Simulation summary

With r2SCAN+rVV10, we obtain for orthorhombic GdBiSe<sub>3</sub> (Pnma, #62) a density of 7.54 g/cm³, an energy above competing phases of 50 meV/atom and a cohesive energy of 4.23 eV/atom.